Calculated properties

[binary-encounter-Bethe (BEB) theory on Hartree-Fock orbitals with an ωB97M-V threshold] gaseous Zn(NEt2), name: (diethylamido)zinc (remark: not checked against measurements): total electron-impact ionization cross section at 8 eV = 0.173 Å², total electron-impact ionization cross section at 10 eV = 0.961 Å², total electron-impact ionization cross section at 12 eV = 1.67 Å², total electron-impact ionization cross section at 15 eV = 3.16 Å²
[binary-encounter-Bethe (BEB) theory on G0W0 levels//ωB97X-D3(BJ)] gaseous Ta(NEtMe)3, name: tris(ethylmethylamido)tantalum (remark: not checked against measurements): total electron-impact ionization cross section at 8 eV = 2.37 Å², total electron-impact ionization cross section at 10 eV = 4.28 Å², total electron-impact ionization cross section at 12 eV = 6.27 Å², total electron-impact ionization cross section at 15 eV = 10.6 Å², total electron-impact ionization cross section at 20 eV = 19.6 Å², total electron-impact ionization cross section at 30 eV = 32.1 Å²
[binary-encounter-Bethe (BEB) theory on G0W0 levels//ωB97X-D3(BJ)] gaseous Pd(PMe3), name: (trimethylphosphine)palladium (remark: not checked against measurements): total electron-impact ionization cross section at 8 eV = 0.490 Å², total electron-impact ionization cross section at 10 eV = 2.05 Å², total electron-impact ionization cross section at 12 eV = 3.63 Å², total electron-impact ionization cross section at 15 eV = 6.42 Å², total electron-impact ionization cross section at 20 eV = 11.4 Å², total electron-impact ionization cross section at 30 eV = 17.9 Å²
[binary-encounter-Bethe (BEB) theory on Hartree-Fock orbitals with an ωB97M-V threshold] gaseous SePh2, name: diphenylselenium (remark: not checked against measurements): total electron-impact ionization cross section at 8 eV = 0.0769 Å², total electron-impact ionization cross section at 10 eV = 0.966 Å², total electron-impact ionization cross section at 12 eV = 2.76 Å², total electron-impact ionization cross section at 15 eV = 5.88 Å², total electron-impact ionization cross section at 20 eV = 11.7 Å², total electron-impact ionization cross section at 30 eV = 20.4 Å²